Calculated properties

## gas-phase oxidative addition Rh(EtCp) + CH3OH → RhH(CH3O)(EtCp)
transition-state theory with Eckart tunneling on r²SCAN-D4//ωB97X-D3(BJ) results
remark: the same calculation in ωB97M-V missed its lab check on rates; needs a change of spin, so may be far slower; another path, which needs no crossing of spins, may set the rate; may be far slower at low pressure
common logarithm of the limiting high-pressure second-order rate constant in cm³/(molecule·s) at 100 °C via the singlet pathway: -9.9
common logarithm of the limiting high-pressure second-order rate constant in cm³/(molecule·s) at 200 °C via the singlet pathway: -11.1
common logarithm of the limiting high-pressure second-order rate constant in cm³/(molecule·s) at 300 °C via the singlet pathway: -11.8
common logarithm of the limiting high-pressure second-order rate constant in cm³/(molecule·s) at 400 °C via the singlet pathway: -12.4

## WSi₂ (I4/mmm, No. 139), vacancy-mediated Ca diffusion, substituting for Si, as a complex with a vacant Si site
RPBE on r²SCAN geometries results
remark: not checked against measurements; may not be converged with the cell's size
solute–vacancy binding energy (positive = attractive): 0.85 eV